{"compound": "FeCo2Ga", "space_group": "Fm-3m", "method": "SOGGA", "density of states N(E) averaged over approximately E_F ± 0.2 eV [states/eV per atom]": 0.290, "mean Fermi speed [10⁵ m/s]": 5.849, "near-E_F spin polarization [%]": 49.64, "largest atomic spin magnetic moment [μB]": 2.723}